r2SCAN run on HfCuGaAl (Pmmm) finished: hafnium electric field gradient (Vzz) = 5.64 ×10²¹ V/m², electric field gradient asymmetry η at the hafnium nucleus = 0.59, magnitude of the Hf quadrupole coupling constant = 460 MHz, maximum hafnium nuclear quadrupole resonance (NQR) frequency = 94.9 MHz, copper electric field gradient (Vzz) = 2.93 ×10²¹ V/m², electric field gradient asymmetry η at the copper nucleus = 0.34
r2SCAN run on V2Fe3Zn (P4/mmm) finished: vanadium electric field gradient (Vzz) = 1.25 ×10²¹ V/m², electric field gradient asymmetry η at the vanadium nucleus = 0.00, magnitude of the V quadrupole coupling constant = 1.57 MHz, maximum vanadium nuclear quadrupole resonance (NQR) frequency = 0.337 MHz, zinc electric field gradient (Vzz) = -1.67 ×10²¹ V/m², electric field gradient asymmetry η at the zinc nucleus = 0.00
r²SCAN+rVV10 run on ScAcNa2Te4 (No. 10) finished: scandium electric field gradient (Vzz) = -0.64 ×10²¹ V/m², electric field gradient asymmetry η at the scandium nucleus = 0.89, magnitude of the Sc quadrupole coupling constant = 3.43 MHz, maximum scandium nuclear quadrupole resonance (NQR) frequency = 0.673 MHz, actinium electric field gradient (Vzz) = -6.85 ×10²¹ V/m², electric field gradient asymmetry η at the actinium nucleus = 0.64
r2SCAN run on RuSr2RbO5 (No. 71) finished: rubidium electric field gradient (Vzz) = 9.34 ×10²¹ V/m², electric field gradient asymmetry η at the rubidium nucleus = 0.19, magnitude of the Rb quadrupole coupling constant = 30.1 MHz, maximum rubidium nuclear quadrupole resonance (NQR) frequency = 15.2 MHz, strontium electric field gradient (Vzz) = 3.88 ×10²¹ V/m², electric field gradient asymmetry η at the strontium nucleus = 0.46
r2SCAN run on Ag2Ga3Al3 (C2/m) finished: silver electric field gradient (Vzz) = -3.77 ×10²¹ V/m², electric field gradient asymmetry η at the silver nucleus = 0.54
r2SCAN run on Ir2Mg2Ge3 (No. 12) finished: magnesium electric field gradient (Vzz) = -1.93 ×10²¹ V/m², electric field gradient asymmetry η at the magnesium nucleus = 0.68, magnitude of the Mg quadrupole coupling constant = 9.27 MHz, maximum magnesium nuclear quadrupole resonance (NQR) frequency = 2.59 MHz
r2SCAN run on Al5RhHf (No. 123) finished: hafnium electric field gradient (Vzz) = -8.19 ×10²¹ V/m², electric field gradient asymmetry η at the hafnium nucleus = 0.00, magnitude of the Hf quadrupole coupling constant = 668 MHz, maximum hafnium nuclear quadrupole resonance (NQR) frequency = 143 MHz, rhodium electric field gradient (Vzz) = 1.06 ×10²¹ V/m², electric field gradient asymmetry η at the rhodium nucleus = 0.00
r2SCAN run on MnBaAsF (No. 129) finished: barium electric field gradient (Vzz) = -0.63 ×10²¹ V/m², electric field gradient asymmetry η at the barium nucleus = 0.00, magnitude of the Ba quadrupole coupling constant = 3.61 MHz, maximum barium nuclear quadrupole resonance (NQR) frequency = 1.80 MHz, manganese electric field gradient (Vzz) = 2.15 ×10²¹ V/m², electric field gradient asymmetry η at the manganese nucleus = 0.00